Calculated properties

- SnSiGe (Cm), (010) facet, H-capped slab of thickness 8.4 Å: PET-MAD-S 1.6 (machine-learned potential) surface energy relative to the bulk and H2 molecules 0.378 J/m²
- SnGe (P-3m1), (10-10) surface, 3.7 Å film, hydrogen-capped: PBEsol surface energy relative to the bulk and H2 molecules 0.283 J/m²
- hexagonal-diamond Ge (P63/mmc), (10-10) surface, 10.4 Å film, hydrogen-capped: PBEsol surface energy relative to the bulk and H2 molecules 0.332 J/m²
- lonsdaleite (C) (P63/mmc), (10-11) surface, 8.7 Å film, hydrogen-capped: optB88-vdW (remark: doubtful: it includes the strain energy of another functional's geometry) surface energy relative to the bulk and H2 molecules -0.651 J/m²
- SiSn (Cm), (010) surface, 6.3 Å film, hydrogen-capped: PBEsol surface energy relative to the bulk and H2 molecules 0.248 J/m²
- Si3GeSn2 (Imm2), (100) facet, H-capped slab of thickness 6.1 Å: PBE (remark: doubtful: it includes the strain energy of another functional's geometry) surface energy relative to the bulk and H2 molecules 0.091 J/m²
- ordered Sn0.5Ge0.25Si0.25 (R3m), (11-20) facet, H-capped slab of thickness 8.7 Å: PBEsol (remark: doubtful: it includes the strain energy of another functional's geometry) surface energy relative to the bulk and H2 molecules 0.358 J/m²
- 4H-silicon carbide, (10-10) facet, H-capped slab of thickness 10.7 Å: BLYP (remark: doubtful: it includes the strain energy of another functional's geometry) surface energy relative to the bulk and H2 molecules -0.221 J/m²
- Sn2SiGe3 (P3m1), (11-20) surface, 8.5 Å film, hydrogen-capped: WC (remark: doubtful: it includes the strain energy of another functional's geometry) surface energy relative to the bulk and H2 molecules 0.200 J/m²
- ordered Sn0.25Si0.25Ge0.5 (C2/m), (100) facet, H-capped slab of thickness 20.5 Å: AM05 (remark: doubtful: it includes the strain energy of another functional's geometry) surface energy relative to the bulk and H2 molecules 0.277 J/m²
- ordered Si0.5Ge0.25Sn0.25 (P3m1), (11-20) facet, H-capped slab of thickness 4.1 Å: PBE surface energy relative to the bulk and H2 molecules 0.204 J/m²
- 2H-Si0.5Ge0.5, (11-20) facet, H-capped slab of thickness 9.9 Å: PBE surface energy relative to the bulk and H2 molecules 0.241 J/m²
- R8 silicon, (10-11) facet, H-capped slab of thickness 15.1 Å: PET-OMat-S (machine-learned potential) surface energy relative to the bulk and H2 molecules 0.047 J/m²
- ordered Ge0.75Si0.25 (P-4m2), (100) facet, H-capped slab of thickness 9.9 Å: PET-OMat-S (machine-learned potential) surface energy relative to the bulk and H2 molecules 0.207 J/m²
- SnSi2Ge3 (Imm2), (010) facet, H-capped slab of thickness 6.1 Å: PET-OMat-S (machine-learned potential) surface energy relative to the bulk and H2 molecules 0.157 J/m²
- Ge4Si (C2/m), (100) surface, 11.4 Å film, hydrogen-capped: PBE (remark: doubtful: it includes the strain energy of another functional's geometry) surface energy relative to the bulk and H2 molecules 0.422 J/m²